In5PtTb (P4/mmm) by isotropic Eliashberg theory in r2SCAN => isotropic Eliashberg T_c (r2SCAN) 0.3 K
CoW2B2 (Immm) by isotropic Eliashberg theory in r2SCAN => isotropic Eliashberg T_c (r2SCAN) 0.1 K